Computed values

oP10-iron tetraboride, C_B center (7-fold site), 12.5% C
functional: LDA
density of states within about 0.4 eV of the Fermi level: 0.483 states/eV per atom